First-principles data

Q: What does DFT (PBE) give for the (110) surface of Au in Fm-3m (17.2 Å film) (remark: doubtful: it includes the strain energy of another functional's geometry)?
A: The surface energy is 0.82 J/m2.
Experiment gives Au (Fm-3m) a mean surface energy of 1.41 J/m² (at melting point, in vacuum, zero creep).

Task: estimate the r2SCAN+D3(BJ)-ATM result for a (112̄0)-oriented surface of RbSbF₆ in R3̄ (15.5 Å thick film).
Answer: surface energy 0.18 J/m2